First-principles data

At the HSE06 level, a (100)-oriented surface of MnMg3O4 (I4/mmm, no. 139) (6.4 Å film) (remark: not the ground state) shows a largest on-site spin moment of 4.372 μ_B.
At the PBEsol level, a (110)-oriented surface of Al3CuNiCo (P4mm, no. 99) (6.1 Å film) (remark: doubtful) shows a largest on-site spin moment of 0.386 μ_B.